Computed values

According to SG4, a neutral Ga-on-P antisite (site 3 of 3) in Ga8NP7 [R3] (32-atom cell, from the pure elements) (remark: doubtful: it includes the strain energy of another functional's geometry) has a defect formation energy of 1.01 eV.

At the PBEsol level, a neutral N vacancy (site 1 of 4) in In2GaAl3N6 [R3] (48-atom cell, from the pure elements) shows a defect formation energy of 4.03 eV.

At the PET-OMat-S (machine-learned potential) level, the neutral Ni vacancy (V_Ni) in TiPd6Ni [P4/mmm, tetragonal] (32-atom supercell, elemental reference states) shows a defect formation energy of 0.83 eV.

At the HSE06 level, a neutral Ar interstitial defect (Ar_i) in Cs3K2AuAs2 [R-3m, rhombohedral] (32-atom supercell, elemental reference states) shows a defect formation energy of 1.52 eV.

According to N12, a neutral O interstitial defect (O_i) in CaMnRhP2 [I-4m2, tetragonal] (25-atom supercell, elemental reference states) (remark: doubtful: it includes the strain energy of another functional's geometry) has a defect formation energy of -1.57 eV.

At the r2SCAN level, a neutral C self-interstitial (C_i) in Ti6CO2 [Pnnm, orthorhombic] (36-atom supercell, elemental reference states) (remark: doubtful: a label or description may not fit the structure that was computed) shows a defect formation energy of -1.65 eV.

At the HSE06 level, a neutral Li vacancy in LiSnS2 [R-3m] (28-atom cell, from the pure elements) (remark: doubtful: it includes the strain energy of another functional's geometry) shows a defect formation energy of 1.79 eV.

According to MS-PBEl, a neutral Cr vacancy in CrSnO2 [R-3m] (28-atom cell, from the pure elements) (remark: doubtful: it includes the strain energy of another functional's geometry) has a defect formation energy of 4.66 eV.